Simulation summary

r2SCAN run on amorphous InGaZnO_x (In/Ga/Zn molar ratio 5/1/3), O atom (bonded to 2 In and 2 Zn; 3.21 Å from the defect) (the lower in coupling of 2 such) at an O vacancy holding one H (charge +1; as H on metal; the missing O was bonded to 3 In and 1 Zn; nearest metals Zn at 1.8 Å, In at 2.2 Å, In at 2.3 Å, In at 2.5 Å and In at 3.6 Å) (remark: such values missed their lab check; a learned potential made the glass) finished: electric quadrupole coupling constant C_Q of the O-17 nucleus = 3.08 MHz, asymmetry parameter η of the electric field gradient tensor = 0.79